Computed values

MACE-MPA-0 (machine-learned potential) run on BaSrLaFeO6 (F-43m, cubic) (remark: not the ground state; doubtful: the cell and its end members may not have kept one structure) finished: alloy formation enthalpy from the Fm-3m parent compounds Ba2LaFeO6 and Sr2LaFeO6 = 2.074 meV/atom